Simulation summary

[r2SCAN] AuAl2 (Fm-3m), fluorite-type structure, in shear on (001) along [110], other stresses relaxed (remark: past the first instability in r2SCAN): min. Al-Al distance at max. stress (neighbors defined at zero strain) = 2.78 angstrom, longest Al–Al bond length at peak stress (bonds as defined in the unstrained crystal) = 3.36 angstrom, shortest interatomic distance d(Au–Al) at the highest stress for pairs that were neighbours before straining = 2.52 angstrom, longest Au-Al distance at maximum stress among pairs that are neighbours in the undeformed lattice = 2.78 angstrom
[r2SCAN] scandium trialuminide (Al3Sc) (Pm-3m), L1_2 structure, uniaxial tension along [221], all other stress components relaxed: min. Al-Al distance at max. stress (neighbors defined at zero strain) = 2.82 angstrom, longest Al–Al bond length at peak stress (bonds as defined in the unstrained crystal) = 3.41 angstrom, shortest interatomic distance d(Al–Sc) at the highest stress for pairs that were neighbours before straining = 2.82 angstrom, longest Al-Sc distance at maximum stress among pairs that are neighbours in the undeformed lattice = 3.41 angstrom